First-principles data

| crystal | space group | system | theory | remark | result |
|---|---|---|---|---|---|
| Mg₄RhAu₂Ag(112̄0) | R3̄m | film 11.3 angstroms in thickness | r²SCAN+SOC | doubtful: it includes the strain energy of another functional's geometry | surface energy γ 1.1 J/m^2 |
| Nb₂Mo₂CN₃ | P2/m | P dopant on a N site (site 2 of 3), 1 of 12 replaced | DFT (LDA) | - | N(E) within ~0.4 eV of EF 0.327 states/eV per atom |
| Pt₂AgCuAl₄ | Pmm2 | - | DFT (PBEsol) | - | N(E) within ~0.4 eV of EF 0.266 states/eV per atom |
| Cs₂ZnSnTe₄(100) | I4̄2m | film 18.0 angstroms in thickness | hybrid DFT (HSE06) | - | theoretical lowest direct bandgap 1.898 eV |